ordered Bi2S1.5Te1.5, arsenic-for-sulfur substitution (3-fold site) in a sheet, 1 in every 6 substituted; LAK (remark: doubtful); WF: 5.8 eV
PtNiCu2 (C2/m), (010) surface, 5.3 Å film; optB88-vdW (remark: doubtful: it includes the strain energy of another functional's geometry); γ_surf: 2.3 J/m²